First-principles data

Compound & Case & Functional & Remark & Thermochemical threshold at 0 K [eV] \\
\hline
gas-phase dissociative ionization e⁻ + SiI(OMe)3 → SiI(OMe)2 + OCH3⁺ (rearranged) + 2 e⁻ & - & ωB97M-V//ωB97X-D3(BJ) & not checked against measurements & 12.29 \\
gas-phase dissociative electron attachment e⁻ + SbMe2(NCO) → SbMe2 + NCO⁻ & - & r2SCAN-D4//ωB97X-D3(BJ) & not checked against measurements & 0.05 \\
gas-phase dissociative electron attachment e⁻ + MoCl(NCMe)2 → MoCl(NCMe)⁻ + MeCN & NCMe: acetonitrile & B2GP-PLYP-D3(BJ)//ωB97X-D3(BJ) & not checked against measurements & -0.29 \\
the gas-phase dissociative ionization e⁻ + C2F6 → CF3⁺ + CF3 + 2 e⁻ & parent molecule: hexafluoroethane & r2SCAN-D4//ωB97X-D3(BJ) & - & 12.91 \\
the gas-phase ion-pair formation e⁻ + Co(OAc) → Co⁺ + OAc⁻ + e⁻ & - & CCSD(T)//ωB97X-D3(BJ) & not checked against measurements; spin-contaminated & 8.18 \\
gas-phase ion-pair formation e⁻ + HfCp2H → HfCp2⁺ + H⁻ + e⁻ & - & B2GP-PLYP-D3(BJ)//ωB97X-D3(BJ) & not checked against measurements & 8.11 \\
the gas-phase dissociative electron attachment e⁻ + HOF → OF⁻ + H & - & PBE0-D3(BJ)//ωB97X-D3(BJ) & not checked against measurements & 1.99 \\
gas-phase ion-pair formation e⁻ + Mo(CO)4(PMe3) → Mo(CO)3(PMe3)⁻ + CO⁺ + e⁻ & - & ωB97M-V//ωB97X-D3(BJ) & not checked against measurements & 14.89 \\
the gas-phase ion-pair formation e⁻ + B(CH2SiMe3)Cl2 → BCl2⁻ + CH2SiMe3⁺ (rearranged) + e⁻ & - & PBE0-D3(BJ)//ωB97X-D3(BJ) & not checked against measurements & 9.76 \\
gas-phase dissociative electron attachment e⁻ + Si(OMe)2(OiPr) → Si(OMe)(OiPr) + OCH3⁻ & - & ωB97M-V//ωB97X-D3(BJ) & not checked against measurements & 1.15 \\
gas-phase dissociative electron attachment e⁻ + GaMe(hfac) → Ga(hfac) + CH3⁻ & hfac: hexafluoroacetylacetonato & ωB97M-V//ωB97X-D3(BJ) & not checked against measurements & 1.28 \\
gas-phase dissociative electron attachment e⁻ + n-C3F7OCH3 → CH3OCF2CFCF3⁻ + F & parent molecule: heptafluoropropyl methyl ether & ωB97M-V//ωB97X-D3(BJ) & not checked against measurements & 2.73 \\
gas-phase dissociative ionization e⁻ + InMe3(CO) → InMe3 + CO⁺ + 2 e⁻ & - & PBE0-D3(BJ)//ωB97X-D3(BJ) & not checked against measurements & 14.16 \\
the gas-phase dissociative electron attachment e⁻ + AlMe2(CF3) → AlMe2 + CF3⁻ & - & PBE0-D3(BJ)//ωB97X-D3(BJ) & not checked against measurements & 1.82 \\
reaction TiF$_2$(OH)$_2$(g) + e⁻ → TiF$_2$(OH)(g) + OH⁺(g) + 2e⁻ & - & CCSD(T)//ωB97X-D3(BJ) & not checked against measurements & 17.54 \\
PCl$_2$⁺ + Cl + 2e⁻ channel in electron ionization of gaseous PCl$_3$ & - & B2GP-PLYP-D3(BJ)//ωB97X-D3(BJ) & not checked against measurements & 11.78 \\
gas-phase dissociative ionization e⁻ + Rh(acac)(CO) → Rh(CO)⁺ + acac + 2 e⁻ & acac: acetylacetonato & ωB97M-V//ωB97X-D3(BJ) & not checked against measurements & 11.00 \\
PH⁻ formation by electron attachment to gas-phase PH$_2$ with loss of a neutral hydrogen atom & - & r2SCAN-D4//ωB97X-D3(BJ) & not checked against measurements & 2.27 \\
gas-phase dissociative electron attachment e⁻ + InH3(NCMe) → InH2(NCMe)⁻ (as loosely held pieces) + H & NCMe: acetonitrile & ωB97M-V//ωB97X-D3(BJ) & not checked against measurements & 1.73 \\
SnH$_2$(NCO)⁺ + H + 2e⁻ channel in electron ionization of gaseous SnH$_3$(NCO) & - & CCSD(T)//ωB97X-D3(BJ) & not checked against measurements & 10.96 \\
polar dissociation of an isolated LaF$_2$ molecule to LaF⁺ and F⁻ by electron impact & - & r2SCAN-D4//ωB97X-D3(BJ) & not checked against measurements & 8.90 \\
dissociative electron capture by gaseous NFBr to give NF + Br⁻ & - & CCSD(T)//ωB97X-D3(BJ) & not checked against measurements & -1.85 \\
La(SiH$_3$)Cl⁻ formation by electron attachment to gas-phase La(SiH$_3$)Cl$_2$ with loss of a neutral chlorine atom & - & CCSD(T)//ωB97X-D3(BJ) & not checked against measurements; spin-contaminated & 3.83 \\
the gas-phase ion-pair formation e⁻ + Hf(SiCl3)Cl3 → Hf(SiCl3)Cl2⁺ (rearranged) + Cl⁻ + e⁻ & - & r2SCAN-D4//ωB97X-D3(BJ) & not checked against measurements & 7.97 \\